Computed values

Crystal & Symmetry & Case & Method & Quantum efficiency at 580 nm [%] & Bandwidth-efficiency product [GHz] \\
\hline
Zn2GeS4 & I-4 & wavelength: 580, thickness: 500, diameter: 5, bias: 0, gap: HSE06, bands: semilocal & a photodiode's simulation (drift-diffusion, with HSE06's gap and AMSET on r2SCAN's bands) & 0.00 & 0.00 \\